According to CHGNet 0.3.0 (machine-learned potential), cubic Ge (Ia-3, cubic) (pressurized to 8 GPa) has an enthalpy relative to the diamond phase of -95.07 meV atom⁻¹.

According to DFT (LDA), tetragonal BaCaZr₂O₆ (P4/mmm, tetragonal) has a mean atomic volume of 13.9 Å³/atom.

According to PET-MAD-S 1.6 (machine-learned potential), rhombohedral Al₂S₃ (R-3c, rhombohedral) (+1.5% (0001) biaxial strain) has a strain energy per atom of 5.255 meV atom⁻¹ and a mean in-plane stress σ∥ (positive = tensile) of 3.198 GPa.

According to revPBE, monoclinic PtNi₃Si₄ (Pm, monoclinic) has a DOS within ~0.2 eV of EF of 0.299 states/eV per atom.

According to rVV10, trigonal GeBi₃SbSe₇ (P3m1, trigonal) has a mean atomic volume of 28.5 Å³/atom.

At the DFT-PBE level, trigonal Mg₂Cd₂Se₃Te (P3m1, trigonal) (+3.6% (0001) biaxial strain) shows a lowest q = 0 optical phonon frequency ν_opt (minus sign if imaginary) of 31.02 cm^-1.

According to DFT-PBE, orthorhombic NbV (Cmmm, orthorhombic) (-2.4% (010) biaxial strain) (remark: without LO-TO splitting) has an ω_max(Γ) of 239 cm^-1.

According to DFT-r2SCAN, tetragonal HfGeO₄ (P-4m2, tetragonal) has a formation energy of -2.61 eV per atom.